At the PBEsol level, DyYV2O8 [I-4m2] shows an average volume per atom of 13.1 Å3/atom.